Simulation summary

α-cristobalite SiO2(101) with 4.9 single silanols per nm², band of the Mo-O stretch of O bonded to Mo and Si (mixed with the Si-O stretch of O bonded to Mo and Si; one mode per cell) at the reacting site after the step O-MoCl4* + H2O + H2O → O-MoCl3(OH)* + HCl + H2O (earlier: MoCl5 binds at O-H and loses Cl as HCl), 1.6 nm² cell; DFT-PBEsol (remark: not checked against measurements; the product may have lower forms); per-cell infrared absorption intensity for light polarized normal to the surface 390 km/mol
InGaZnO₄ (#10), O vacancy, Ga and Zn ordered in rows, charge +2, on the O site with 1 Ga at 1.94 Å and 3 In at 2.21 to 2.23 Å, atom: Ga with 4 O at 1.83 to 1.89 Å, 5.1 Å from the defect; r2SCAN ΔSCF (remark: such values missed their lab check, which had only other elements); Ga 2p BE shift vs. pristine crystal 0.86 eV; initial-state contribution to the Ga 2p core-level shift relative to the perfect crystal 0.88 eV; core-hole screening component of the gallium 2p XPS chemical shift vs. the defect-free crystal -0.02 eV